Computed values

rev-vdW-DF2 predicts that the reaction BH* → B* + H* on Mo(110) precovered with 8.0 O per nm² (1.12 nm² cell) (remark: this method missed its lab check on clean surfaces' barriers; the barrier may be too high, as the path starts above the reactants' lowest state) has an Ea from the adsorbed reactant of 0.50 eV, a reverse reaction barrier with respect to separately adsorbed products of 0.44 eV and a difference in gas-referenced transition-state energy between the covered and clean surfaces (covered − clean) of 0.52 eV. r2SCAN+rVV10//rev-vdW-DF2 gives the reaction Ru(C2H5)(Cp)* → Ru(C2H5)* + (Cp)* on Ru(10-15) (remark: the same calculation in rev-vdW-DF2 missed its lab check) an Ea from the adsorbed reactant of 0.23 eV.